DFT results

Task: estimate the r2SCAN meta-GGA result for double perovskite AgTlCs2Br6.
Answer: cohesive energy (Ec) 2.64 eV atom⁻¹

Q: What does r2SCAN meta-GGA give for Ti6Na2O13 (C2/m)?
A: The cohesive energy (Ec) is 6.36 eV atom⁻¹.

Task: estimate the r2SCAN+rVV10 result for CuFeSe2 (P-42m).
Answer: cohesive energy (Ec) 3.98 eV atom⁻¹

Experimentally, ScF3 (Pm-3m) has a cohesive energy of 5.86 eV per atom (heats of formation).
Task: estimate the r2SCAN+rVV10 result for ReO3-type ScF3.
Answer: cohesive energy (Ec) 5.99 eV atom⁻¹

Task: estimate the r2SCAN meta-GGA result for CsSbS2 (P21/c).
Answer: cohesive energy (Ec) 3.16 eV atom⁻¹

Experimentally, GeI2 (P-3m1) has a cohesive energy of 2.31 eV per atom (heats of formation).
Task: estimate the r2SCAN meta-GGA result for CdI2-type GeI2 (P-3m1).
Answer: cohesive energy (Ec) 2.44 eV atom⁻¹

In the lab, RbBr (Fm-3m) shows a cohesive energy of 139.3 kcal/mol.
Task: estimate the r2SCAN+rVV10 result for B1 RbBr.
Answer: cohesive energy (Ec) 3.14 eV atom⁻¹

Q: What does r2SCAN+rVV10 give for FeBaSi4O10 (P4/ncc)?
A: The cohesive energy (Ec) is 6.35 eV atom⁻¹.

Task: estimate the r2SCAN meta-GGA result for KV2O4(IO3)3 (Ima2).
Answer: cohesive energy (Ec) 3.94 eV atom⁻¹

As measured, HgTe (F-43m) has a cohesive energy of 1.65 eV per atom.
Q: What does r2SCAN+rVV10 give for zinc-blende HgTe?
A: The cohesive energy (Ec) is 1.78 eV atom⁻¹.

Q: What does r2SCAN+rVV10 give for tetragonal CeC2 (I4/mmm)?
A: The cohesive energy (Ec) is 6.89 eV atom⁻¹.

In experiments on AlBr3 (P21/c), the cohesive energy is 2.95 eV per atom (heats of formation).
Task: estimate the r2SCAN+rVV10 result for AlBr3 (P21/c).
Answer: cohesive energy (Ec) 3.27 eV atom⁻¹

In experiments on Y2O3 (Ia-3), the cohesive energy is 7.257 eV per atom (heats of formation).
Task: estimate the r2SCAN meta-GGA result for bixbyite Y2O3.
Answer: cohesive energy (Ec) 7.21 eV atom⁻¹

Task: estimate the RPA result for Ga3Sc5 (P63/mcm) (at the r2SCAN geometry).
Answer: cohesive energy (Ec) 4.04 eV atom⁻¹

Q: What does r2SCAN meta-GGA give for cubic Laves phase Al2Gd?
A: The cohesive energy (Ec) is 4.30 eV atom⁻¹.

Experimentally, MgH2 (P42/mnm) has a cohesive energy of 2.27 eV per atom.
Task: estimate the r2SCAN+rVV10 result for alpha-MgH2 (P42/mnm).
Answer: cohesive energy (Ec) 2.44 eV atom⁻¹

Q: What does r2SCAN meta-GGA give for Cs5P5Se12 (P-4)?
A: The cohesive energy (Ec) is 3.06 eV atom⁻¹.

Q: What does r2SCAN meta-GGA give for AlRe2 (I4/mmm)?
A: The cohesive energy (Ec) is 6.43 eV atom⁻¹.

As measured, H3PO4 (P21/c) has a cohesive energy of 3243.3 kJ/mol (enthalpy of atomisation at 298 K).
Task: estimate the r2SCAN meta-GGA result for H3PO4 (P21/c).
Answer: cohesive energy (Ec) 4.33 eV atom⁻¹

Experiment gives Sb2O3 (phase not stated) a cohesive energy of 4.14 eV per atom (heats of formation).
Task: estimate the r2SCAN meta-GGA result for senarmontite (Sb2O3).
Answer: cohesive energy (Ec) 4.10 eV atom⁻¹

Q: What does diffusion Monte Carlo give for Ruddlesden-Popper TiSr2O4 (at the r2SCAN geometry)?
A: The cohesive energy (Ec) is 5.92 eV atom⁻¹.

Q: What does r2SCAN+rVV10 give for chalcopyrite AlAgSe2 (I-42d)?
A: The cohesive energy (Ec) is 3.79 eV atom⁻¹.

As measured, AlCl3 (C2/m) has a cohesive energy of 3.59 eV per atom (heats of formation).
Q: What does r2SCAN meta-GGA give for AlCl3 (C2/m)?
A: The cohesive energy (Ec) is 3.65 eV atom⁻¹.

Q: What does r2SCAN meta-GGA give for CdSb (Pbca)?
A: The cohesive energy (Ec) is 1.91 eV atom⁻¹.